Simulation summary

crystal; symmetry; system; method; remark; substitutional energy [eV]
ordered Zr0.25Ti0.75N; Cmmm, #65; substitutional vanadium impurity at the zirconium site, 1/4 substitution; DFT (r2SCAN); doubtful: it includes the strain energy of another functional's geometry; 0.94
ordered Ge0.75Si0.25; C2/m, #12; P_Si defect, doped at 1 in 8, biaxially strained by +1% in the (11-20) plane; DFT-LDA; -; 0.30
HfSeTe; P3m1, #156; As_Se defect, 1/9 substitution; PBE+D3(BJ); -; 1.44
AlGaMgO4; R3m; Ge substituting for Al, 1 in 4; PET-OMat-S (machine-learned potential); -; 4.15
TaRu2Al intermetallic; P4/mmm, #123; Zn_Al defect, 1/8 substitution; DFT (PBE); -; 0.99
ordered Al0.5In0.5; R-3m, #166; Ga_In defect, 1/16 substitution; SevenNet-0 (machine-learned potential); -; -0.25
cesium lanthanum sulfide CsLaS2; R-3m, #166; Cl_S defect, 1/14 substitution; LAK; doubtful: it includes the strain energy of another functional's geometry; 0.35
wurtzite AlP; P63mc; Si substituting for P, 1 in 18; PW91; doubtful: it includes the strain energy of another functional's geometry; 2.69